Relaxed structures from a DFT study of an adatom of Ni on free-standing monolayer arsenene (buckled honeycomb)

They can include metastable forms and reference structures, such as a clean host or a free molecule. Learned potentials proposed many of the starting structures, and made any amorphous part.

A slab (As72Ni, charge +2), relaxed in HSE06:
73
Lattice="21.3954 0 0 -10.6977 18.5289 0 0 0 17" pbc="T T F"
As 10.702 18.395 6.992
As -1.793 3.295 7.644
As 1.798 3.297 7.633
As -8.784 15.338 7.906
As 8.777 15.334 7.897
As 5.382 3.066 8.02
As 16.017 3.064 8.026
As 0.003 6.343 8.011
As -6.989 18.434 7.996
As 6.986 18.429 8.002
As 8.92 3.064 8.129
As 12.479 3.063 8.13
As -3.553 6.228 8.053
As 3.559 6.231 8.061
As 7.126 6.18 8.096
As 10.698 6.164 8.098
As 14.271 6.178 8.089
As 8.899 9.259 8.126
As 12.495 9.258 8.117
As 10.697 12.319 8.052
As -5.322 9.282 8.205
As 5.324 9.283 8.225
As -7.091 12.332 8.181
As 7.09 12.33 8.199
As -5.279 15.406 8.23
As 5.275 15.4 8.249
As -3.56 18.479 8.223
As 3.565 18.475 8.233
As -1.781 9.33 8.268
As 1.786 9.33 8.278
As -3.542 12.363 8.341
As 0.003 18.486 8.269
As 0.002 12.378 8.404
As 3.544 12.361 8.362
As -1.768 15.43 8.385
As 1.77 15.429 8.396
As 1.551 1.026 8.548
As 19.845 1.016 8.541
As 10.688 16.639 8.788
As 0.006 4.135 9.116
As 3.495 4.068 9.273
As 17.902 4.071 9.279
As 8.956 13.404 9.436
As 12.443 13.4 9.433
As 7.194 16.445 9.435
As -7.192 16.45 9.429
As 5.292 1.071 9.482
As 16.107 1.071 9.492
As 7.108 4.114 9.455
As 10.699 4.122 9.492
As 14.289 4.116 9.455
As -1.785 7.184 9.497
As 1.785 7.183 9.503
As 5.347 7.163 9.505
As 8.918 7.19 9.479
As 12.482 7.191 9.473
As 16.051 7.165 9.491
As 10.7 10.294 9.472
As 14.239 10.27 9.548
As 8.901 1.064 9.578
As 12.496 1.064 9.581
As 7.161 10.269 9.567
As -5.387 13.377 9.64
As -3.588 10.276 9.666
As -0.002 10.276 9.707
As 3.586 10.273 9.685
As 5.388 13.376 9.663
As -3.594 16.49 9.684
As -0.003 16.507 9.75
As 3.592 16.49 9.7
As -1.798 13.385 9.774
As 1.794 13.385 9.787
Ni -0.004 0.201 10.008

A slab (As72Ni, charge -1, net moment 1 μB), relaxed in r2SCAN+rVV10:
73
Lattice="21.371 0 0 -10.6855 18.5078 0 0 0 17" pbc="T T F"
As -0.012 0.362 7.513
As 19.531 3.155 7.639
As 0.016 6.184 7.65
As 17.749 6.213 7.723
As -1.793 9.269 7.652
As 1.804 9.257 7.689
As 3.586 12.333 7.719
As -3.581 12.356 7.708
As 0.003 12.358 7.657
As 5.383 15.42 7.721
As -1.776 15.454 7.749
As 1.793 15.45 7.732
As 17.762 0.041 7.788
As 1.827 3.052 7.759
As 3.59 6.149 7.799
As 15.975 9.271 7.792
As 14.231 12.321 7.826
As -5.356 15.432 7.796
As -7.104 18.499 7.812
As 7.133 0.025 7.862
As 10.7 0.033 7.875
As 14.28 0.045 7.896
As 5.361 3.098 7.891
As 16.004 3.078 7.901
As 14.219 6.164 7.925
As 5.371 9.219 7.854
As 7.144 12.254 7.914
As 8.95 15.22 7.876
As 12.418 15.457 7.906
As 8.919 3.096 7.972
As 12.459 3.094 7.978
As 7.144 6.161 7.972
As 10.68 6.161 8.024
As 8.914 9.24 8.022
As 12.44 9.244 7.968
As 10.667 12.328 8.023
Ni 9.116 17.476 8.494
As -0.018 4.123 9.003
As -1.771 7.214 9.016
As -0.005 10.294 9.013
As 1.774 13.362 9.049
As 1.727 0.991 9.1
As 19.633 1.229 9.131
As 17.829 4.198 9.116
As 1.755 7.21 9.069
As -3.541 10.294 9.064
As 3.534 10.292 9.111
As -5.325 13.359 9.134
As -1.766 13.36 9.056
As 5.32 13.381 9.124
As 0.016 16.422 9.146
As 3.597 16.41 9.12
As 5.325 1.019 9.221
As 3.543 4.128 9.201
As 5.289 7.182 9.246
As 16.057 7.235 9.184
As 14.276 10.307 9.236
As -3.553 16.43 9.158
As 7.078 16.417 9.222
As -7.104 16.463 9.197
As 8.908 0.999 9.274
As 12.478 1.002 9.29
As 16.067 1.032 9.295
As 7.103 4.095 9.322
As 14.271 4.119 9.311
As 12.489 7.197 9.348
As 7.063 10.243 9.314
As 12.513 13.405 9.26
As 10.688 4.094 9.374
As 8.893 7.185 9.386
As 10.702 10.273 9.385
As 8.847 13.305 9.384
As 10.679 16.096 9.487

A slab (As72Ni, charge -1, net moment 3 μB), relaxed in r2SCAN+rVV10:
73
Lattice="21.371 0 0 -10.6855 18.5078 0 0 0 17" pbc="T T F"
As -0.353 0.675 7.114
As -1.799 9.242 7.748
As 1.767 9.227 7.712
As 5.364 9.24 7.733
As 3.554 12.345 7.706
As -0.029 12.353 7.736
As 0.012 6.102 7.834
As 17.801 6.137 7.836
As 8.925 9.248 7.837
As 16.005 9.256 7.822
As 7.137 12.331 7.775
As -3.601 12.369 7.839
As 1.766 15.447 7.797
As 5.366 15.437 7.841
As 10.671 0.019 7.913
As 14.255 0.018 7.91
As -1.702 3.005 7.915
As 12.463 3.079 7.928
As 16.041 3.068 7.928
As 3.593 6.148 7.858
As 7.132 6.139 7.901
As 10.693 6.155 7.905
As 14.248 6.154 7.882
As 12.466 9.257 7.883
As 14.226 12.36 7.939
As -1.83 15.451 7.883
As 7.098 0.019 8.035
As 8.9 3.082 7.976
As 10.695 12.377 7.961
As 7.125 18.492 7.971
As 5.325 3.063 8.103
As 8.972 15.446 8.078
As -5.425 15.481 8.079
As 1.862 3.006 8.199
As 12.407 15.504 8.239
As 3.474 0.037 8.336
As -1.772 7.204 9.148
As 1.781 7.218 9.148
As 0.001 10.282 9.08
As 3.552 10.278 9.056
As 7.096 10.283 9.135
As 1.775 13.347 9.097
As 5.321 13.329 9.121
Ni -10.41 18.394 9.08
As 8.905 7.215 9.239
As 16.048 7.204 9.206
As 5.34 7.254 9.185
As -3.554 10.274 9.151
As 14.26 10.268 9.242
As -1.771 13.348 9.177
As 0.003 16.432 9.22
As 3.55 16.421 9.201
As 8.93 1.024 9.341
As 12.467 1.016 9.285
As 16.004 1.029 9.321
As 19.607 0.989 9.327
As -0.013 4.129 9.327
As 10.701 4.119 9.304
As 14.261 4.113 9.276
As 17.783 4.151 9.283
As 12.478 7.201 9.252
As 10.675 10.271 9.25
As -5.338 13.337 9.308
As 8.825 13.311 9.283
As 7.079 16.425 9.318
As 7.149 4.142 9.359
As 3.608 4.249 9.425
As 12.471 13.323 9.398
As -3.543 16.445 9.361
As 5.395 1.037 9.521
As -7.128 16.429 9.607
As 10.592 16.209 9.748
As 1.981 1.24 9.886

A slab (As72Ni, charge -1, net moment 3 μB), relaxed in r2SCAN+rVV10:
73
Lattice="21.371 0 0 -10.6855 18.5078 0 0 0 17" pbc="T T F"
As 0.01 0.334 7.276
As 8.619 15.244 7.279
As 17.761 0.028 7.645
As 19.558 3.105 7.608
As 0.013 6.151 7.649
As -1.782 9.243 7.645
As 0.008 12.344 7.645
As 3.584 12.336 7.65
As 5.312 15.44 7.609
As 1.839 3.069 7.718
As 17.775 6.174 7.694
As 1.803 9.241 7.668
As 16.003 9.251 7.737
As -3.562 12.338 7.699
As 7.166 12.294 7.722
As -1.79 15.446 7.736
As 1.762 15.45 7.694
As 10.668 0.026 7.843
As 14.218 0.028 7.779
As 15.989 3.096 7.779
As 3.59 6.146 7.781
As 14.216 6.171 7.843
As 5.377 9.239 7.782
As -7.113 12.34 7.782
As 10.749 12.343 7.784
As -5.337 15.411 7.78
As -7.096 18.45 7.78
As 7.12 0.017 7.858
As 5.352 3.088 7.871
As 8.904 3.094 7.933
As 12.439 3.1 7.896
As 7.137 6.161 7.91
As 10.678 6.164 7.934
As 8.906 9.243 7.873
As 12.45 9.248 7.859
As 12.362 15.483 8.001
Ni 9.397 17.192 8.211
As 1.682 0.933 8.981
As 19.628 1.021 8.964
As -0.015 4.077 8.995
As -1.771 7.187 9.013
As -3.536 10.268 9.047
As 0.003 10.28 9.002
As -1.757 13.351 9.046
As 1.794 13.362 9.013
As 5.365 13.397 8.997
As 8.935 13.496 8.985
As 7.148 16.424 8.968
As 16.023 1.032 9.127
As 17.821 4.132 9.066
As 1.759 7.196 9.057
As 16.055 7.209 9.125
As 3.552 10.301 9.057
As -5.303 13.344 9.123
As 0.004 16.422 9.125
As 3.553 16.431 9.066
As 5.303 1.01 9.207
As 12.473 1.01 9.215
As 3.541 4.118 9.187
As 14.266 4.116 9.215
As 5.311 7.214 9.195
As 7.107 10.294 9.19
As 10.681 10.324 9.21
As 14.276 10.293 9.154
As 12.5 13.34 9.21
As -7.082 16.435 9.207
As -3.556 16.42 9.153
As 8.897 1.007 9.256
As 7.102 4.107 9.284
As 10.686 4.112 9.305
As 8.899 7.218 9.285
As 12.481 7.213 9.256
As 10.879 16.345 9.724

A slab (As72Ni, charge -1, net moment 1 μB), relaxed in HSE06:
73
Lattice="21.3954 0 0 -10.6977 18.5289 0 0 0 17" pbc="T T F"
As -0.009 0.407 7.488
As 19.544 3.158 7.613
As 0.013 6.189 7.623
As -1.799 9.282 7.627
As 0 12.374 7.637
As 1.833 3.056 7.744
As 17.761 6.226 7.698
As 1.804 9.267 7.668
As 3.589 12.345 7.707
As -3.59 12.372 7.692
As 5.389 15.429 7.709
As -1.78 15.474 7.737
As 1.795 15.47 7.72
As 17.787 0.039 7.805
As 3.595 6.158 7.783
As 15.985 9.281 7.781
As 14.24 12.328 7.821
As -5.369 15.45 7.788
As -7.114 18.519 7.805
As 7.138 0.026 7.858
As 10.713 0.034 7.872
As 14.302 0.048 7.895
As 5.364 3.103 7.887
As 16.018 3.083 7.894
As 14.231 6.174 7.925
As 5.38 9.226 7.851
As 7.152 12.257 7.922
As 8.973 15.225 7.894
As 12.423 15.474 7.913
As 8.927 3.1 7.975
As 12.472 3.099 7.981
As 7.151 6.168 7.975
As 10.689 6.168 8.032
As 8.922 9.25 8.034
As 12.449 9.256 7.975
As 10.67 12.346 8.036
Ni 9.168 17.496 8.503
As -0.026 4.125 8.971
As -1.776 7.222 8.982
As 1.751 7.216 9.04
As -3.547 10.306 9.039
As -0.009 10.306 8.983
As -1.772 13.374 9.032
As 1.774 13.375 9.026
As 1.728 1 9.082
As 19.671 1.243 9.106
As 17.851 4.213 9.088
As 3.533 10.3 9.09
As -5.336 13.372 9.117
As 5.32 13.392 9.113
As -3.56 16.447 9.143
As 0.015 16.439 9.131
As 3.605 16.425 9.105
As 5.328 1.021 9.211
As 3.542 4.142 9.184
As 5.288 7.19 9.235
As 16.078 7.246 9.166
As 14.292 10.317 9.23
As 7.087 16.435 9.195
As -7.115 16.484 9.189
As 8.917 0.997 9.266
As 12.494 1.001 9.283
As 16.086 1.042 9.292
As 7.107 4.098 9.316
As 14.288 4.125 9.304
As 12.502 7.206 9.347
As 7.063 10.247 9.318
As 12.53 13.421 9.255
As 10.698 4.096 9.374
As 8.899 7.19 9.389
As 10.711 10.286 9.39
As 8.845 13.316 9.394
As 10.69 16.06 9.512

A slab (As72Ni, charge -1, net moment 3 μB), relaxed in HSE06:
73
Lattice="21.3954 0 0 -10.6977 18.5289 0 0 0 17" pbc="T T F"
As 21.182 0.133 7.115
As 3.589 6.168 7.644
As 1.763 9.267 7.569
As 5.373 9.261 7.579
As 3.562 12.381 7.567
As 14.249 0.025 7.695
As 16.032 3.107 7.703
As -1.782 3.166 7.665
As 0.009 6.147 7.676
As 7.144 6.154 7.728
As 17.808 6.191 7.709
As -1.813 9.287 7.668
As 8.951 9.281 7.737
As 7.16 12.35 7.651
As -0.04 12.383 7.655
As 1.757 15.467 7.655
As 5.388 15.459 7.671
As 7.074 18.502 7.662
As 10.675 0.023 7.775
As 8.895 3.084 7.837
As 12.464 3.099 7.759
As 10.706 6.182 7.776
As 14.255 6.2 7.769
As 16.022 9.285 7.795
As -3.617 12.406 7.849
As -1.848 15.468 7.839
As 12.483 9.298 7.855
As 7.112 0.008 7.981
As 1.809 2.958 8.047
As 5.319 3.037 7.964
As -7.142 12.376 7.999
As 10.735 12.415 7.981
As -5.448 15.504 8.145
As 9.048 15.494 8.052
As 3.503 0.036 8.382
As 12.424 15.486 8.389
As 19.648 1.017 8.825
As 3.564 10.304 8.9
As -1.767 7.221 9.022
As 1.803 7.237 8.971
As 5.333 7.25 8.995
As 0.017 10.3 8.976
As 7.091 10.298 9.001
As 1.793 13.379 8.97
As 5.337 13.364 8.971
As 3.567 16.462 9.009
As 12.494 1.026 9.102
As 16.029 1.042 9.057
As 10.704 4.131 9.147
As 14.27 4.12 9.097
As 17.816 4.137 9.064
As -0.058 4.151 9.134
As 8.9 7.222 9.096
As 16.063 7.206 9.118
As -3.546 10.287 9.118
As -1.748 13.372 9.137
As 0.024 16.471 9.102
As 7.079 16.518 9.131
As 8.965 1.042 9.224
As 7.137 4.165 9.194
As 3.554 4.252 9.201
As 12.478 7.203 9.158
As 10.665 10.278 9.21
As 14.285 10.257 9.244
As 8.798 13.339 9.211
As -3.521 16.482 9.348
Ni -10.321 18.32 9.329
As -5.328 13.353 9.358
As 5.446 1.071 9.467
As 12.501 13.291 9.483
As -7.115 16.47 9.704
As 2.063 1.353 9.881
As 10.563 16.081 9.885

A slab (As72Ni, charge -1, net moment 3 μB), relaxed in HSE06:
73
Lattice="21.3954 0 0 -10.6977 18.5289 0 0 0 17" pbc="T T F"
As 0.106 0.502 7.192
As 8.535 15.101 7.188
As 17.757 0.043 7.497
As -1.834 3.225 7.735
As 5.205 15.417 7.733
Ni 9.865 16.952 7.798
As 14.187 0.014 7.91
As 15.996 3.148 7.909
As 1.886 3.151 7.989
As 0.019 6.211 8.042
As 17.789 6.237 8.033
As 7.129 12.233 7.985
As 3.546 12.32 8.042
As 10.772 12.324 8.017
As 1.71 15.447 8.035
As -7.069 18.48 8.024
As 12.427 3.119 8.149
As -1.787 9.277 8.114
As -7.103 12.33 8.138
As -0.012 12.351 8.115
As -5.315 15.429 8.143
As 7.126 0.019 8.23
As 10.657 0.016 8.173
As 3.593 6.186 8.241
As 14.23 6.203 8.17
As 5.355 9.236 8.24
As 1.788 9.263 8.161
As 12.462 9.259 8.223
As 16.025 9.272 8.151
As -3.565 12.353 8.15
As -1.8 15.457 8.155
As 12.463 15.451 8.203
As 5.352 3.121 8.256
As 8.894 3.106 8.297
As 7.124 6.181 8.348
As 10.672 6.185 8.295
As 8.887 9.245 8.251
As 19.657 1.007 8.776
As 7.174 16.443 8.774
As 1.626 0.949 9.068
As 16.119 0.988 9.101
As 8.908 13.558 9.063
As -0.048 4.054 9.241
As 5.381 13.456 9.239
As 17.825 4.11 9.261
As 3.571 16.478 9.261
As 12.528 1.017 9.439
As 14.298 4.084 9.437
As -1.791 7.181 9.416
As 1.801 13.402 9.417
As 5.275 1.011 9.534
As 1.74 7.199 9.516
As 16.059 7.205 9.491
As -3.563 10.285 9.496
As -0.012 10.301 9.49
As 3.551 10.335 9.515
As 14.274 10.307 9.535
As 10.677 10.367 9.527
As -5.342 13.377 9.512
As -1.774 13.384 9.499
As 12.486 13.352 9.473
As -7.105 16.48 9.478
As -3.572 16.454 9.541
As 0.008 16.46 9.494
As 8.916 1.017 9.61
As 3.519 4.119 9.573
As 10.716 4.108 9.626
As 12.492 7.212 9.605
As 7.109 10.334 9.569
As 7.111 4.103 9.683
As 5.313 7.227 9.663
As 8.918 7.233 9.68
As 10.887 16.354 9.812

A slab (As72Ni, charge -2), relaxed in r2SCAN+rVV10:
73
Lattice="21.371 0 0 -10.6855 18.5078 0 0 0 17" pbc="T T F"
As -1.782 3.406 7.067
As 17.963 0.126 7.194
As 21.217 0.125 7.194
As 1.801 3.027 7.391
As 16.007 3.027 7.394
As -3.653 6.327 7.359
As 0.089 6.327 7.356
As -1.782 9.368 7.578
As 5.356 3.083 7.693
As 12.454 3.084 7.697
As 3.595 6.178 7.667
As 14.214 6.178 7.673
As 1.871 9.376 7.745
As -7.152 18.422 7.704
As 3.59 18.422 7.705
As 8.905 3.073 7.818
As 15.937 9.375 7.752
As -3.603 12.408 7.829
As 0.04 12.409 7.826
As -1.781 15.449 7.844
As -3.58 18.496 7.801
As 0.018 18.496 7.802
As 7.146 6.181 7.941
As 10.664 6.181 7.944
As -5.424 15.414 7.931
As 1.862 15.415 7.929
As 5.376 9.235 8.057
As 12.434 9.235 8.063
As 3.67 12.396 8.071
As 14.139 12.395 8.076
As 5.563 15.484 8.24
As 12.246 15.484 8.24
As 8.905 9.264 8.267
As 10.661 12.25 8.418
As 7.148 12.25 8.416
As 19.59 1.402 8.492
As 8.904 15.055 8.509
Ni 8.904 17.482 8.502
As -0.025 4.207 8.582
As 17.834 4.207 8.584
As -1.781 7.193 8.732
As 1.56 0.973 8.762
As 16.249 0.973 8.763
As 3.453 4.062 8.926
As 14.356 4.061 8.931
As 1.748 7.222 8.936
As 16.062 7.221 8.942
As 5.261 1.043 9.074
As 12.548 1.043 9.076
As -3.54 10.275 9.06
As -0.021 10.275 9.057
As 8.904 1.008 9.163
As 7.082 4.049 9.174
As 10.726 4.049 9.177
As 5.251 7.082 9.248
As -1.781 13.383 9.186
As -3.58 16.469 9.206
As 0.018 16.468 9.205
As 12.557 7.081 9.254
As 3.528 10.278 9.326
As 14.281 10.279 9.333
As -5.33 13.373 9.311
As 1.769 13.372 9.307
As -7.153 16.543 9.3
As 3.59 16.542 9.3
As 8.904 7.09 9.422
As 7.033 10.13 9.64
As 10.774 10.13 9.644
As 5.322 13.429 9.607
As 12.486 13.43 9.61
As 7.277 16.33 9.809
As 10.531 16.33 9.808
As 8.904 13.05 9.933

A slab (As72Ni, charge -2), relaxed in r2SCAN+rVV10:
73
Lattice="21.371 0 0 -10.6855 18.5078 0 0 0 17" pbc="T T F"
As -1.78 3.399 7.117
As 17.962 0.142 7.207
As 21.215 0.142 7.204
As 1.798 3.029 7.421
As 16.009 3.028 7.423
As -3.646 6.319 7.395
As 0.089 6.32 7.396
As -1.779 9.358 7.599
As 5.355 3.084 7.708
As 12.454 3.085 7.708
As 3.593 6.174 7.689
As 14.22 6.173 7.689
As -7.151 18.426 7.708
As 3.588 18.428 7.707
As 8.904 3.073 7.826
As 1.87 9.369 7.758
As 15.943 9.368 7.757
As -3.6 12.403 7.824
As 0.039 12.403 7.825
As -1.781 15.448 7.837
As -3.58 18.498 7.803
As 0.017 18.498 7.802
As 7.144 6.178 7.943
As 10.667 6.178 7.943
As -5.421 15.414 7.919
As 1.859 15.414 7.918
As 5.374 9.232 8.049
As 12.439 9.231 8.048
As 3.665 12.394 8.053
As 14.145 12.392 8.055
As 8.906 9.262 8.242
As 5.558 15.488 8.214
As 12.251 15.485 8.215
As 10.667 12.248 8.376
As 7.145 12.251 8.376
As 19.59 1.393 8.533
As 8.905 15.061 8.461
Ni 8.902 17.481 8.494
As -0.02 4.204 8.628
As 17.831 4.203 8.626
As 1.563 0.967 8.778
As 16.244 0.967 8.781
As -1.78 7.192 8.77
As 3.457 4.061 8.951
As 14.351 4.06 8.952
As 1.753 7.223 8.965
As 16.06 7.222 8.964
As 5.263 1.04 9.082
As 12.545 1.04 9.082
As -3.541 10.277 9.069
As -0.018 10.278 9.07
As 8.904 1.006 9.167
As 7.084 4.051 9.185
As 10.724 4.051 9.184
As -1.781 13.383 9.182
As -3.58 16.465 9.199
As 0.018 16.465 9.198
As 5.257 7.087 9.256
As 12.555 7.085 9.255
As 3.534 10.284 9.323
As 14.279 10.282 9.322
As -5.331 13.372 9.297
As 1.771 13.373 9.297
As -7.152 16.536 9.289
As 3.589 16.537 9.288
As 8.906 7.096 9.415
As 7.039 10.138 9.614
As 10.774 10.137 9.615
As 5.325 13.43 9.577
As 12.484 13.428 9.58
As 7.278 16.316 9.786
As 10.531 16.313 9.786
As 8.906 13.06 9.883

A slab (As72Ni, charge -2), relaxed in r2SCAN+rVV10:
73
Lattice="21.371 0 0 -10.6855 18.5078 0 0 0 17" pbc="T T F"
As -1.816 9.253 6.939
As 0.019 6.158 6.979
As 1.828 9.313 6.955
As -0.002 12.378 6.99
As 3.582 6.121 7.102
As 17.755 6.118 7.085
As 5.371 9.247 7.1
As 15.948 9.279 7.121
As -3.638 12.375 7.131
As 3.693 12.457 7.113
As 5.246 15.548 7.069
As 14.258 6.055 7.235
As -1.859 15.471 7.2
As 1.737 15.483 7.16
As 10.665 0.008 7.319
As 12.448 3.042 7.346
As 8.894 3.068 7.348
As 7.148 6.148 7.252
As 10.676 6.149 7.315
As 12.459 9.208 7.344
As 7.081 0.011 7.391
As 14.256 0.039 7.414
As 16.122 2.887 7.39
As 1.795 2.986 7.42
As 5.32 3.058 7.366
As 8.921 9.287 7.403
As 19.541 2.976 7.459
As 7.249 12.368 7.526
As 14.131 12.387 7.464
As -5.491 15.447 7.468
As -7.153 18.472 7.613
As -0.091 0.357 7.697
As 10.659 12.36 7.806
As 12.27 15.526 7.985
As 6.951 17.666 7.965
As -1.768 7.207 8.316
As 1.77 7.262 8.33
As -0.011 10.281 8.288
As -3.544 10.258 8.392
As 3.567 10.317 8.401
As -1.77 13.338 8.435
As 1.781 13.358 8.404
As 5.292 7.215 8.486
As 16.053 7.214 8.474
As 8.823 15.212 8.54
As -0.019 4.224 8.553
As 12.52 7.109 8.644
As 5.352 13.574 8.588
As -0.062 16.409 8.592
As 3.531 16.393 8.569
As 8.906 1.011 8.715
As 12.42 1.009 8.735
As 14.304 4.013 8.656
As 7.109 4.134 8.678
As 10.678 4.108 8.698
As 3.553 4.207 8.65
As 17.768 4.218 8.654
As 8.883 7.176 8.675
As 6.999 10.213 8.67
As 14.276 10.234 8.66
As -5.311 13.312 8.696
As -3.575 16.421 8.695
As 5.37 1.059 8.82
As 16.037 0.883 8.904
As 10.736 10.137 8.855
As 1.818 1.093 8.998
As 12.532 13.332 9.105
As -7.089 16.469 9.051
Ni 9.166 17.782 9.102
As 19.872 1.515 9.382
As 8.815 12.876 9.354
As 10.673 16.143 9.795
As 7.429 16.544 10.061

A slab (As72Ni, charge -2, net moment 2 μB), relaxed in r2SCAN+rVV10:
73
Lattice="21.371 0 0 -10.6855 18.5078 0 0 0 17" pbc="T T F"
As -0.115 0.252 7.504
As 9.327 15.185 7.516
As -1.771 9.261 7.615
As 19.518 3.135 7.695
As 0.016 6.157 7.657
As 17.757 6.19 7.702
As 1.816 9.257 7.674
As 15.991 9.264 7.708
As -7.11 12.318 7.708
As -3.556 12.363 7.669
As 0.035 12.376 7.673
As 1.78 3.002 7.778
As 3.575 6.121 7.793
As 5.364 9.211 7.808
As 7.086 12.262 7.758
As 10.669 12.324 7.83
As 3.602 12.382 7.754
As -5.313 15.441 7.785
As -1.728 15.466 7.78
As 1.822 15.457 7.804
As -7.124 18.471 7.83
As 7.122 0.02 7.908
As 10.694 0.034 7.943
As 17.714 0.059 7.869
As 5.35 3.088 7.899
As 15.961 3.145 7.883
As 7.127 6.143 7.94
As 14.205 6.173 7.876
As 8.923 9.226 7.901
As 12.437 9.242 7.856
As -8.899 15.481 7.859
As 5.518 15.482 7.916
As 14.27 0.029 7.968
As 8.909 3.087 8.006
As 12.45 3.089 8.011
As 10.676 6.152 7.99
Ni 9.032 17.266 8.494
As -0.03 4.113 9.038
As -1.771 7.219 8.993
As -3.539 10.287 9.001
As 0.001 10.284 8.993
As 1.65 0.908 9.082
As 19.596 1.144 9.137
As 17.796 4.206 9.128
As 1.753 7.212 9.058
As 16.05 7.242 9.124
As 3.552 10.297 9.086
As 14.274 10.309 9.118
As -5.327 13.339 9.071
As -1.756 13.353 9.053
As 1.779 13.365 9.1
As 8.862 13.399 9.09
As 12.489 13.377 9.117
As 5.29 1.016 9.24
As 3.518 4.099 9.197
As 5.286 7.177 9.214
As 7.102 10.27 9.191
As 5.385 13.348 9.157
As -7.04 16.442 9.211
As -3.534 16.413 9.181
As 0.039 16.417 9.207
As 3.64 16.411 9.224
As 8.888 1.002 9.324
As 12.473 1.01 9.348
As 16.027 1.117 9.313
As 7.08 4.106 9.325
As 14.259 4.174 9.305
As 8.886 7.211 9.316
As 12.48 7.243 9.281
As 10.701 10.272 9.252
As 10.678 4.113 9.383
As 10.689 15.951 9.435
As 6.972 16.678 9.496

A slab (As72Ni, charge -2, net moment 2 μB), relaxed in r2SCAN+rVV10:
73
Lattice="21.371 0 0 -10.6855 18.5078 0 0 0 17" pbc="T T F"
As 0.061 0.341 7.452
As 8.641 15.203 7.452
As 17.777 0.019 7.681
As -1.802 3.124 7.715
As 5.301 15.421 7.72
As 0.03 6.158 7.844
As 17.768 6.189 7.845
As -1.778 9.247 7.816
As -3.557 12.338 7.832
As 0.009 12.344 7.817
As 3.588 12.321 7.847
As 1.746 15.452 7.847
As 14.214 0.038 7.904
As 1.853 3.077 7.916
As 15.979 3.099 7.903
As 1.814 9.237 7.892
As 15.997 9.245 7.901
As -7.101 12.31 7.871
As 7.167 12.281 7.92
As 10.709 12.328 7.922
As -5.306 15.421 7.872
As -1.787 15.458 7.903
As 12.418 15.453 7.878
As -7.098 18.496 7.921
As 10.662 0.037 8.035
As 3.602 6.152 8.037
As 14.205 6.175 8.034
As 5.379 9.23 8.039
As 7.13 0.032 8.053
As 5.358 3.099 8.116
As 12.431 3.107 8.101
As 8.902 9.236 8.116
As 12.443 9.237 8.051
As 8.908 3.102 8.188
As 7.137 6.164 8.191
As 10.674 6.16 8.187
Ni 9.253 17.28 8.19
As 19.614 1.055 9.047
As 7.115 16.422 9.049
As 1.694 0.937 9.172
As 16.037 1.026 9.224
As -0.029 4.07 9.152
As 17.821 4.128 9.175
As -1.781 7.191 9.177
As -3.539 10.279 9.198
As -0.009 10.289 9.186
As -5.319 13.355 9.212
As -1.765 13.351 9.199
As 1.788 13.373 9.179
As 5.367 13.414 9.157
As 12.499 13.398 9.224
As 8.943 13.493 9.174
As -7.134 16.411 9.225
As 3.557 16.437 9.176
As 1.747 7.199 9.283
As 16.063 7.209 9.296
As 3.545 10.313 9.285
As 14.281 10.311 9.302
As -3.569 16.411 9.303
As 0.01 16.419 9.297
As 5.291 0.991 9.399
As 12.503 0.997 9.386
As 3.537 4.115 9.419
As 14.293 4.101 9.386
As 7.111 10.304 9.421
As 10.693 10.35 9.398
As 8.902 0.994 9.471
As 7.101 4.098 9.548
As 10.706 4.103 9.547
As 5.308 7.218 9.468
As 8.908 7.227 9.548
As 12.496 7.221 9.469
As 10.845 16.35 9.479

A slab (As72Ni, charge -2), relaxed in HSE06:
73
Lattice="21.3954 0 0 -10.6977 18.5289 0 0 0 17" pbc="T T F"
As 0.002 0.782 7.064
As -1.798 9.248 7.44
As 1.795 9.247 7.439
As 1.756 2.989 7.537
As 19.642 2.988 7.531
As 0 6.112 7.456
As 3.606 6.157 7.492
As 17.789 6.158 7.488
As -0.001 12.359 7.471
As 7.133 0.002 7.64
As 10.696 0.008 7.583
As 14.261 0.002 7.633
As 5.341 3.074 7.601
As 8.934 3.089 7.632
As 12.46 3.09 7.628
As 16.053 3.074 7.592
As 7.152 6.173 7.622
As 14.243 6.175 7.619
As 5.401 9.283 7.56
As 15.993 9.284 7.564
As -3.611 12.365 7.57
As 3.608 12.364 7.563
As -1.808 15.445 7.559
As 1.807 15.445 7.556
As 10.698 6.18 7.694
As 8.941 9.287 7.765
As 12.455 9.289 7.767
As 7.179 12.358 7.792
As 14.215 12.361 7.798
As -5.433 15.434 7.782
As 5.432 15.433 7.774
As -7.096 18.456 7.758
As 7.098 18.454 7.75
As 10.697 12.415 8.007
As 9.057 15.503 8.234
As 12.334 15.507 8.24
As -1.781 7.184 8.791
As 1.779 7.185 8.792
As -0.001 10.27 8.786
As -0.001 4.079 8.854
As 3.6 4.178 8.928
As 17.795 4.174 8.919
As 5.313 7.209 8.9
As 16.083 7.207 8.899
As -3.545 10.264 8.857
As 3.544 10.264 8.852
As -1.765 13.36 8.874
As 1.766 13.36 8.87
As 0.001 16.45 8.904
As 1.841 1.05 9.039
As 8.935 1.016 8.971
As 12.461 1.016 8.967
As 19.553 1.049 9.034
As 5.389 1.053 9.018
As 16.007 1.053 9.008
As 7.107 4.101 8.963
As 10.698 4.097 9.016
As 14.29 4.101 8.957
As 8.895 7.18 9.048
As 12.501 7.181 9.048
As -3.54 16.463 8.993
As 3.542 16.464 8.987
Ni 10.697 18.259 8.966
As 7.083 10.263 9.061
As 14.311 10.265 9.065
As -5.308 13.337 9.072
As 5.306 13.335 9.064
As 10.697 10.258 9.206
As -7.065 16.519 9.283
As 7.065 16.518 9.277
As 8.833 13.323 9.357
As 12.558 13.326 9.36
As 10.691 16.169 9.936
